When HZO (HfZrO<sub>4</sub>) (P-4m2) (+1% equibiaxial strain in (001)) is calculated with PBE (remark: without LO-TO splitting), the highest optical phonon frequency at Γ is 620 cm-1.